Calculations on the Ge_Al-Ti_Al complex in w-AlN (charge -1, spin 1/2, about Cs symmetry, nucleus: Al with 4 N at 1.83 to 1.91 Å, 3.29 Å from the atom with the most spin, mean of 2 alike) with DD-PBE0 on HSE06 geometries (remark: the isotropic part lacks core polarization) yield a ²⁷Al Fermi contact coupling A_iso of 8.34 MHz and a ²⁷Al dipolar hyperfine coupling b (A_∥ = a_iso + 2b) of 0.76 MHz.
Calculations on the Al_Zr-Cl_O complex in monoclinic ZrO2 (P2_1/c) (charge -1, spin 1/2, on the O site with 3 Zr at a mean 2.09 Å, about C1 symmetry, nucleus: Al with 5 O at 1.82 to 2.03 Å and 1 Cl at 2.33 Å, part of the defect, 4.64 Å from the atom with the most spin) with r2SCAN on HSE06 geometries (remark: the isotropic part lacks core polarization) yield a ²⁷Al Fermi contact coupling A_iso of -0.28 MHz and a ²⁷Al dipolar hyperfine coupling b (A_∥ = a_iso + 2b) of 0.07 MHz.
With r2SCAN on HSE06 geometries, we obtain for F on O's site next to La on Al's site in alpha-Al2O3 (R-3c) (charge 0, spin 1/2, about C1 symmetry, nucleus: Al with 5 O at 1.81 to 2.03 Å, with the most spin) (remark: this charge is never the stable one; the isotropic part lacks core polarization) a ²⁷Al Fermi contact coupling A_iso of 665 MHz and a ²⁷Al dipolar hyperfine coupling b (A_∥ = a_iso + 2b) of 30.7 MHz.
Calculations on the Al_In-Al_In complex in bixbyite In2O3 (Ia-3) (charge +1, spin 1/2, on the In site with 6 O at a mean 2.18 Å and the In site with 6 O at a mean 2.19 Å, about C1 symmetry, nucleus: Al with 6 O at 1.88 to 2.13 Å, part of the defect, 1.88 Å from the atom with the most spin) with DD-PBE0 on HSE06 geometries (remark: the isotropic part lacks core polarization) yield a ²⁷Al Fermi contact coupling A_iso of -26.6 MHz and a ²⁷Al dipolar hyperfine coupling b (A_∥ = a_iso + 2b) of 1.02 MHz.